First-principles data

r2SCAN run on BeHg3Te4 [#160] (remark: doubtful: the gap is so narrow that the bands may be crossed or inverted) finished: calculated band gap = 0.0 eV